a Si dangling bond (backed by three O) with Sb in place of the Si near the interface of SiO2 on the polar faces of 4H-SiC (4.6 Å into the amorphous SiO2 from interface 1, the Si face, (0001), of 4H-SiC against SiO2) was studied in hybrid DFT (HSE06) (remark: one site in one model; shallow levels aren't counted), where its stable charge state q for all Fermi levels in the 4H-SiC gap equals 0.00 e.